LiNbO3-type O₃SnZn (space group R3c) (uniaxially strained by +1.5% along [0001]) was studied in DFT-r2SCAN, where its mean transverse normal strain equals -0.388 %.

Rh5Ni (space group P4/mmm) (-1% uniaxial strain along [001]) was studied in DFT-r2SCAN, where its mean transverse normal strain equals 0.337 %.

In3Te4 (space group R-3m) (+1.5% uniaxial strain along [1-100]) was studied in r²SCAN+D3(BJ), where its mean transverse normal strain equals -0.492 %.

rhombohedral O₃V₂ (uniaxially strained by +0.8% along [0001]) was studied in DFT-r2SCAN, where its mean transverse normal strain equals -0.279 %.

Within DFT-r2SCAN, 27R-CSi (space group R3m) (uniaxially strained by +2% along [0001]) is found to have a mean transverse normal strain of -0.144 %.

Within DFT-r2SCAN, Al₆AsP₅ (space group P4̄m2) (uniaxially strained by -0.8% along [001]) is found to have a mean transverse normal strain of 0.264 %.

C₆NbTi₅ (space group P3̄m1) (uniaxially strained by +3% along [0001]) was studied in DFT-r2SCAN, where its mean transverse normal strain equals -0.560 %.

wurtzite ZnO (space group P63mc) (-1% uniaxial strain along [1-100]) was studied in DFT-r2SCAN, where its mean transverse normal strain equals 0.368 %.